DFT results

crystal; space group; case; theory; remark; result
Ag2GeTe3; Cc, no. 9; conduction electrons; r2SCAN with spin–orbit coupling; The undoped crystal's own electrons and holes change the coefficient by 10 μV/K or more up to 10¹⁸ per cm³ at 300 K, up to 10¹⁹ at 600 K and up to 10²⁰ at 900 K, and the second set's often at heavier doping and lower temperature too. Those values hang on the gap, and on giving electrons and holes the same relaxation time. r2SCAN usually makes a gap too narrow. HSE06 gives these bands a gap of 0.27 eV; "Seebeck coefficient at 300 K (doping 1e+18 per cm³) -133 μV/K; Seebeck coefficient at 300 K (doping 1e+19 per cm³) -115 μV/K; Seebeck coefficient at 300 K (doping 1e+20 per cm³) -88 μV/K; Seebeck coefficient at 300 K (doping 1e+21 per cm³) -37 μV/K"
Cd2RuC6N6; P-31m, no. 162; conduction electrons; HSE06 with spin–orbit coupling; -; "Seebeck coefficient at 300 K (doping 1e+18 per cm³) -464 μV/K; Seebeck coefficient at 300 K (doping 1e+19 per cm³) -270 μV/K; Seebeck coefficient at 300 K (doping 1e+20 per cm³) -105 μV/K; Seebeck coefficient at 300 K (doping 1e+21 per cm³) -65 μV/K"
Sb2O3; Pccn; holes; HSE06 with spin–orbit coupling; -; "Seebeck coefficient at 300 K (doping 1e+18 per cm³) 498 μV/K; Seebeck coefficient at 300 K (doping 1e+19 per cm³) 303 μV/K; Seebeck coefficient at 300 K (doping 1e+20 per cm³) 131 μV/K; Seebeck coefficient at 300 K (doping 1e+21 per cm³) 52 μV/K"
barium niobium oxide (BaNb2O6); Pbam, no. 55; holes; HSE06 with spin–orbit coupling; -; "Seebeck coefficient at 300 K (doping 1e+18 per cm³) 668 μV/K; Seebeck coefficient at 300 K (doping 1e+19 per cm³) 471 μV/K; Seebeck coefficient at 300 K (doping 1e+20 per cm³) 280 μV/K; Seebeck coefficient at 300 K (doping 1e+21 per cm³) 112 μV/K"
calcium gold phosphide (CaAuP); P63/mmc, no. 194; holes; r2SCAN with spin–orbit coupling; The undoped crystal's own electrons and holes change the coefficient by 10 μV/K or more up to 10²⁰ per cm³ at 300 K, up to 10²⁰ at 600 K and up to 10²⁰ at 900 K, and the second set's often at heavier doping and lower temperature too. Those values, of which some even have their sign reversed, hang on the overlap, and on giving electrons and holes the same relaxation time. r2SCAN can close a real gap; "Seebeck coefficient at 300 K (doping 1e+18 per cm³) -3 μV/K; Seebeck coefficient at 300 K (doping 1e+19 per cm³) -1 μV/K; Seebeck coefficient at 300 K (doping 1e+20 per cm³) 3 μV/K; Seebeck coefficient at 300 K (doping 1e+21 per cm³) 18 μV/K"
Ge7Si25; P1; holes; HSE06 with spin–orbit coupling; -; "Seebeck coefficient at 300 K (doping 1e+18 per cm³) 475 μV/K; Seebeck coefficient at 300 K (doping 1e+19 per cm³) 284 μV/K; Seebeck coefficient at 300 K (doping 1e+20 per cm³) 127 μV/K; Seebeck coefficient at 300 K (doping 1e+21 per cm³) 32 μV/K"
Ge3N4; P31c; holes; HSE06 with spin–orbit coupling; -; "Seebeck coefficient at 300 K (doping 1e+18 per cm³) 662 μV/K; Seebeck coefficient at 300 K (doping 1e+19 per cm³) 464 μV/K; Seebeck coefficient at 300 K (doping 1e+20 per cm³) 264 μV/K; Seebeck coefficient at 300 K (doping 1e+21 per cm³) 52 μV/K"
molybdenum telluride (MoTe2); P-6m2, no. 187; conduction electrons; r2SCAN with spin–orbit coupling; The undoped crystal's own electrons and holes change the coefficient by 10 μV/K or more up to 10¹⁹ per cm³ at 900 K, and the second set's often at heavier doping and lower temperature too. Those values hang on the gap, and on giving electrons and holes the same relaxation time. r2SCAN usually makes a gap too narrow. HSE06 gives these bands a gap of 1.17 eV; "Seebeck coefficient at 300 K (doping 1e+18 per cm³) -598 μV/K; Seebeck coefficient at 300 K (doping 1e+19 per cm³) -401 μV/K; Seebeck coefficient at 300 K (doping 1e+20 per cm³) -214 μV/K; Seebeck coefficient at 300 K (doping 1e+21 per cm³) -79 μV/K"
beta-Cu4BaS3; -; conduction electrons; HSE06 with spin–orbit coupling; -; "Seebeck coefficient at 300 K (doping 1e+18 per cm³) -364 μV/K; Seebeck coefficient at 300 K (doping 1e+19 per cm³) -178 μV/K; Seebeck coefficient at 300 K (doping 1e+20 per cm³) -54 μV/K"
Ba2GeAs2; P21/c; electrons; r2SCAN with spin–orbit coupling; The undoped crystal's own electrons and holes change the coefficient by 10 μV/K or more up to 10¹⁸ per cm³ at 600 K and up to 10¹⁹ at 900 K, and the second set's often at heavier doping and lower temperature too. Those values hang on the gap, and on giving electrons and holes the same relaxation time. r2SCAN usually makes a gap too narrow. HSE06 gives these bands a gap of 0.91 eV; "Seebeck coefficient at 300 K (doping 1e+18 per cm³) -558 μV/K; Seebeck coefficient at 300 K (doping 1e+19 per cm³) -361 μV/K; Seebeck coefficient at 300 K (doping 1e+20 per cm³) -170 μV/K; Seebeck coefficient at 300 K (doping 1e+21 per cm³) -31 μV/K"
orthorhombic perovskite CdKF3; -; holes; HSE06 with spin–orbit coupling; -; "Seebeck coefficient at 300 K (doping 1e+18 per cm³) 713 μV/K; Seebeck coefficient at 300 K (doping 1e+19 per cm³) 514 μV/K; Seebeck coefficient at 300 K (doping 1e+20 per cm³) 316 μV/K; Seebeck coefficient at 300 K (doping 1e+21 per cm³) 122 μV/K"
SrN2O6; Pa-3, no. 205; holes; r2SCAN with spin–orbit coupling; The holes are so heavy that they may hop rather than move in bands, which the calculation assumes; "Seebeck coefficient at 300 K (doping 1e+18 per cm³) 798 μV/K; Seebeck coefficient at 300 K (doping 1e+19 per cm³) 600 μV/K; Seebeck coefficient at 300 K (doping 1e+20 per cm³) 401 μV/K; Seebeck coefficient at 300 K (doping 1e+21 per cm³) 200 μV/K"
BaAl2Se4; Cccm; holes; r2SCAN with spin–orbit coupling; -; "Seebeck coefficient at 300 K (doping 1e+18 per cm³) 538 μV/K; Seebeck coefficient at 300 K (doping 1e+19 per cm³) 345 μV/K; Seebeck coefficient at 300 K (doping 1e+20 per cm³) 182 μV/K; Seebeck coefficient at 300 K (doping 1e+21 per cm³) 64 μV/K"
monoclinic RbH2PO4; P21/m, no. 11; conduction electrons; r2SCAN with spin–orbit coupling; -; "Seebeck coefficient at 300 K (doping 1e+18 per cm³) -403 μV/K; Seebeck coefficient at 300 K (doping 1e+19 per cm³) -213 μV/K; Seebeck coefficient at 300 K (doping 1e+20 per cm³) -68 μV/K"
HfGe2F8; C2/m, no. 12; conduction electrons; r2SCAN with spin–orbit coupling; -; "Seebeck coefficient at 300 K (doping 1e+18 per cm³) -649 μV/K; Seebeck coefficient at 300 K (doping 1e+19 per cm³) -451 μV/K; Seebeck coefficient at 300 K (doping 1e+20 per cm³) -256 μV/K; Seebeck coefficient at 300 K (doping 1e+21 per cm³) -78 μV/K"
Ge5Te4S; Imm2, no. 44; holes; HSE06 with spin–orbit coupling; -; "Seebeck coefficient at 300 K (doping 1e+18 per cm³) 337 μV/K; Seebeck coefficient at 300 K (doping 1e+19 per cm³) 176 μV/K; Seebeck coefficient at 300 K (doping 1e+20 per cm³) 76 μV/K; Seebeck coefficient at 300 K (doping 1e+21 per cm³) 34 μV/K"
potassium silver fluoride (KAgF4); I4/mcm, no. 140; holes; HSE06 with spin–orbit coupling; -; "Seebeck coefficient at 300 K (doping 1e+18 per cm³) 706 μV/K; Seebeck coefficient at 300 K (doping 1e+19 per cm³) 508 μV/K; Seebeck coefficient at 300 K (doping 1e+20 per cm³) 314 μV/K; Seebeck coefficient at 300 K (doping 1e+21 per cm³) 156 μV/K"
AuAlTe; C2/m; holes; HSE06 with spin–orbit coupling; -; "Seebeck coefficient at 300 K (doping 1e+18 per cm³) -9 μV/K; Seebeck coefficient at 300 K (doping 1e+19 per cm³) -8 μV/K; Seebeck coefficient at 300 K (doping 1e+20 per cm³) -4 μV/K; Seebeck coefficient at 300 K (doping 1e+21 per cm³) 19 μV/K"
Ba4OCl6; P63mc, no. 186; holes; HSE06 with spin–orbit coupling; The holes are so heavy that they may hop rather than move in bands, which the calculation assumes; "Seebeck coefficient at 300 K (doping 1e+18 per cm³) 729 μV/K; Seebeck coefficient at 300 K (doping 1e+19 per cm³) 530 μV/K; Seebeck coefficient at 300 K (doping 1e+20 per cm³) 333 μV/K; Seebeck coefficient at 300 K (doping 1e+21 per cm³) 146 μV/K"
BaCuScS3; Cmcm; holes; r2SCAN with spin–orbit coupling; The undoped crystal's own electrons and holes change the coefficient by 10 μV/K or more up to 10¹⁸ per cm³ at 900 K, and the second set's often at heavier doping and lower temperature too. Those values hang on the gap, and on giving electrons and holes the same relaxation time. r2SCAN usually makes a gap too narrow. HSE06 gives these bands a gap of 1.76 eV; "Seebeck coefficient at 300 K (doping 1e+18 per cm³) 488 μV/K; Seebeck coefficient at 300 K (doping 1e+19 per cm³) 294 μV/K; Seebeck coefficient at 300 K (doping 1e+20 per cm³) 131 μV/K; Seebeck coefficient at 300 K (doping 1e+21 per cm³) 55 μV/K"
LiCs2AsO4; Cmc21, no. 36; conduction electrons; r2SCAN with spin–orbit coupling; -; "Seebeck coefficient at 300 K (doping 1e+18 per cm³) -389 μV/K; Seebeck coefficient at 300 K (doping 1e+19 per cm³) -200 μV/K; Seebeck coefficient at 300 K (doping 1e+20 per cm³) -62 μV/K"
strontium tungsten oxide (Sr3WO6); P21/c, no. 14; conduction electrons; HSE06 with spin–orbit coupling; -; "Seebeck coefficient at 300 K (doping 1e+18 per cm³) -516 μV/K; Seebeck coefficient at 300 K (doping 1e+19 per cm³) -322 μV/K; Seebeck coefficient at 300 K (doping 1e+20 per cm³) -157 μV/K; Seebeck coefficient at 300 K (doping 1e+21 per cm³) -72 μV/K"
LiOH·H2O; C2/m; holes; r2SCAN with spin–orbit coupling; -; "Seebeck coefficient at 300 K (doping 1e+18 per cm³) 758 μV/K; Seebeck coefficient at 300 K (doping 1e+19 per cm³) 560 μV/K; Seebeck coefficient at 300 K (doping 1e+20 per cm³) 365 μV/K; Seebeck coefficient at 300 K (doping 1e+21 per cm³) 194 μV/K"
double perovskite MoZnSr2O6; I4/m, no. 87; holes; r2SCAN with spin–orbit coupling; -; "Seebeck coefficient at 300 K (doping 1e+18 per cm³) 729 μV/K; Seebeck coefficient at 300 K (doping 1e+19 per cm³) 530 μV/K; Seebeck coefficient at 300 K (doping 1e+20 per cm³) 334 μV/K; Seebeck coefficient at 300 K (doping 1e+21 per cm³) 151 μV/K"
C6H12Cl2GeSe2; Cmc21, no. 36; conduction electrons; HSE06 with spin–orbit coupling; -; "Seebeck coefficient at 300 K (doping 1e+18 per cm³) -606 μV/K; Seebeck coefficient at 300 K (doping 1e+19 per cm³) -409 μV/K; Seebeck coefficient at 300 K (doping 1e+20 per cm³) -222 μV/K; Seebeck coefficient at 300 K (doping 1e+21 per cm³) -67 μV/K"
monazite-type CaSeO4; P21/c; electrons; HSE06 with spin–orbit coupling; -; "Seebeck coefficient at 300 K (doping 1e+18 per cm³) -409 μV/K; Seebeck coefficient at 300 K (doping 1e+19 per cm³) -218 μV/K; Seebeck coefficient at 300 K (doping 1e+20 per cm³) -72 μV/K"
Al2Cs2Si3O10; Fdd2, no. 43; conduction electrons; HSE06 with spin–orbit coupling; -; "Seebeck coefficient at 300 K (doping 1e+18 per cm³) -391 μV/K; Seebeck coefficient at 300 K (doping 1e+19 per cm³) -201 μV/K; Seebeck coefficient at 300 K (doping 1e+20 per cm³) -62 μV/K"
platinum sulfide (PtS2); R-3m, no. 166; holes; HSE06 with spin–orbit coupling; -; "Seebeck coefficient at 300 K (doping 1e+18 per cm³) 678 μV/K; Seebeck coefficient at 300 K (doping 1e+19 per cm³) 480 μV/K; Seebeck coefficient at 300 K (doping 1e+20 per cm³) 284 μV/K; Seebeck coefficient at 300 K (doping 1e+21 per cm³) 107 μV/K"
Ca2P2O7; P21/c, no. 14; holes; r2SCAN with spin–orbit coupling; The holes are so heavy that they may hop rather than move in bands, which the calculation assumes; "Seebeck coefficient at 300 K (doping 1e+18 per cm³) 766 μV/K; Seebeck coefficient at 300 K (doping 1e+19 per cm³) 567 μV/K; Seebeck coefficient at 300 K (doping 1e+20 per cm³) 368 μV/K; Seebeck coefficient at 300 K (doping 1e+21 per cm³) 166 μV/K"
VZnO3F; P21/m, no. 11; conduction electrons; r2SCAN with spin–orbit coupling; The electrons are so heavy that they may hop rather than move in bands, which the calculation assumes; "Seebeck coefficient at 300 K (doping 1e+18 per cm³) -707 μV/K; Seebeck coefficient at 300 K (doping 1e+19 per cm³) -509 μV/K; Seebeck coefficient at 300 K (doping 1e+20 per cm³) -314 μV/K; Seebeck coefficient at 300 K (doping 1e+21 per cm³) -145 μV/K"
In2SiS3; P-1, no. 2; conduction electrons; HSE06 with spin–orbit coupling; -; "Seebeck coefficient at 300 K (doping 1e+18 per cm³) -503 μV/K; Seebeck coefficient at 300 K (doping 1e+19 per cm³) -307 μV/K; Seebeck coefficient at 300 K (doping 1e+20 per cm³) -128 μV/K; Seebeck coefficient at 300 K (doping 1e+21 per cm³) -37 μV/K"
Ho2O2CN2; P-3m1, no. 164; conduction electrons; HSE06; -; "Seebeck coefficient at 300 K (doping 1e+18 per cm³) -452 μV/K; Seebeck coefficient at 300 K (doping 1e+19 per cm³) -259 μV/K; Seebeck coefficient at 300 K (doping 1e+20 per cm³) -98 μV/K; Seebeck coefficient at 300 K (doping 1e+21 per cm³) -26 μV/K"